First-principles data

With DFT-r2SCAN, we obtain for Li2PdGeO4 (P4/nmm) (no spin) a ρ_calc of 4.33 g/cm^3 and a cohesive energy of 4.42 eV/atom.